Q: What does DFT (PBEsol) give for the (001) surface of NiAu6Cu5 [Immm] (6.0 Å film)?
A: The work function is 5.06 eV.

Q: What does HSEsol give for the (110) face of Sc$_{4}$Ni$_{5}$Zn [P4/mmm] (8.8 Å thick film)?
A: The work function is 3.73 eV.

Q: What does DFT (PBEsol) give for the (10$\bar{1}$0) face of BaGa$_{5}$ [P6/mmm] (7.9 Å thick film)?
A: The work function is 4.01 eV.

Task: estimate the MS-B86bl result for the (100) surface of MoRh4Pt4 [I4/mmm] (8.2 Å film).
Answer: work function 5.03 eV